Simulation summary

| Formula | Case | Theory | Remark | Result |
|---|---|---|---|---|
| initially bare monoclinic HfO2(-111), then modified (added HBr: 6.9 per nm²) | recoil ejection of HBr from the surface, kick along the outward normal to the group HBr as a whole, which has no covalent bonds to the surface and whose Br is outermost, 1.31 nm² cell at 0 K | r2SCAN molecular dynamics | not checked against measurements | residual outward E_trans of escaped HBr (est., E_recoil = 0.3131 eV) 0.01 eV; residual outward E_trans of escaped HBr (est., E_recoil = 0.4866 eV) 0.18 eV; residual outward E_trans of escaped HBr (est., E_recoil = 0.811 eV) 0.50 eV |
| near-interfacial O vacancy in the Al2O3/InP(001) heterostructure (In-terminated substrate) | 0.1 Å into the amorphous Al2O3 from interface 1, the upper cation-terminated (001) face of InP against Al2O3, at a site bonded to 1 Al + 2 In | hybrid DFT (HSE06) | one site in one model; one charge is only metastable; includes a wider rearrangement of the stack; a charge may be bound only by the small cell; this method missed its lab check | E_T,vert(-1→0) − E_V(InP) 1.34 eV; relaxation energy after the vertical transition from charge -1 to 0 0.46 eV; ΔQ (0/-1) 5.4 amu^½ Å |